First-principles data

Crystal & Space group & System & Method & net magnetization [μ_B/atom] \\
\hline
intermetallic Hf$_{4}$CoAg & P4/mmm, #123 & - & rMS-RPBEl & 0.16 \\
magnesium vanadium oxide (Mg$_{3}$VO$_{4}$) & P2/c, #13 & -1.2% isotropic strain within the (100) plane & r2SCAN+rVV10 & 0.00 \\
sodium samarium oxide (NaSmO$_{2}$) & I4$_{1}$/amd, #141 & - & LDA+U & 1.25 \\
intermetallic LaCo$_{2}$Ag & P4/mmm, #123 & - & r2SCAN+SOC & 0.35 \\